DFT results

formula & space group & theory & calculated VBM–CBM gap [eV] \\
\hline
NaLi3S2O8 & C2/m & HSE06 hybrid DFT & 7.84 \\
ZnBaF4 & I41/a & HSE06 hybrid DFT & 7.47 \\
Cs4BeAs2 & R-3m & GGA-PBE & 0.82 \\
ScK2RbF6 & Fm-3m & HSE06 hybrid DFT & 8.02 \\